Simulation summary

* SnGe5Si2 [I-4, #82]: HSE06 calculated gap between filled and empty levels 0.829 eV
* In5As3S3 [Pm], neutral In vacancy (next to 3 As and 1 S), 33-atom cell: PBEsol (remark: doubtful: the moment doesn't fit the electron count, so bands are partly filled on this k-mesh) calculated gap between filled and empty levels 0.000 eV
* InGaAs2 [Pmm2, #25], Al on the In site (Al(In)) (site 1 of 2), sublattice concentration 1/6: PBEsol calculated gap between filled and empty levels 0.000 eV
* tetragonal BaWO4, Pb on the W site (Pb(W)), 12.5% Pb doping: DSH calculated gap between filled and empty levels 3.934 eV, net spin moment of the cell 2 μB, largest spin moment on one atom 0.891 μB
* thortveitite-type Zn2V2O7, Co on the vanadium site (Co(V)), 16.7% Co doping: HSE06 calculated gap between filled and empty levels 1.153 eV, net spin moment of the cell 4 μB, largest spin moment on one atom 2.728 μB
* InGa6As3Sb4 [Imm2, #44]: MS-PBEl calculated gap between filled and empty levels 0.053 eV
* CdZn3O4 [P-43m, #215], F on the O site (F(O)), sublattice concentration 1/16: PBEsol calculated gap between filled and empty levels 0.000 eV
* BaSi2 [P4332]: vdW-DF-C09 calculated gap between filled and empty levels 0.078 eV